Computed values

Cd2GeSc (P4/mmm), with the lattice vectors of Mg2ScGe
functional: GGA-PBEsol
bulk resistivity at room temperature: 10.5 μΩ-cm